Simulation summary

* the reaction CH3Cl* → CH3* + Cl* on Hf/N-terminated HfN(100): rev-vdW-DF2 (remark: not checked against measurements) reaction energy with each species adsorbed separately -2.78 eV
* Mn in place of Si at the (101) twin boundary in C54-phase TiSi2, 2.49 nm⁻² solute, setting a < b < c: LDA + Landauer transport (remark: the same calculation in r2SCAN missed its lab check on pure metals' clean boundaries; what a magnetic solute adds depends strongly on the functional; may not be converged) ΔγGB (specific resistance change from the clean GB) 0.241 fΩ m², RA 1.22 fΩ m², ⟨R⟩, average electron reflection probability 43.9 %, Landauer conductance per unit area 0.3601 ×10¹⁵ S/m²
* amorphous ternary oxide containing indium and gallium in a mole ratio of 1 to 5, O atom (bonded to 3 Ga; 3.14 Å from the defect) at interstitial H (charge -1; as a hydroxyl; nearest metals Ga at 2.4 Å, Ga at 2.7 Å, In at 2.7 Å, Ga at 2.8 Å and In at 3.2 Å): r²SCAN (remark: not checked against measurements; a learned potential made the glass; it may ionize in a larger cell; metals trap two of the electrons, and in HSE06 such forms are almost never as stable as charge +1; without the cell's charged background, about 0.2 eV higher per unit of positive charge; with the core hole its sign may differ) O 1s binding energy shift without final-state effects, relative to the O average in the defect-free film -0.37 eV, initial-state chemical shift of the O 1s XPS binding energy from the same atom's defect-free value -0.20 eV
* reactant-side complex (gas-phase protolysis, Mo(OH)3Cl + H2O → Mo(OH)4 + HCl), S = 1: ωB97M-V//ωB97X-D3(BJ) (remark: not checked against measurements) enthalpy relative to the separated reactants at 298 K -56.6 kJ mol⁻¹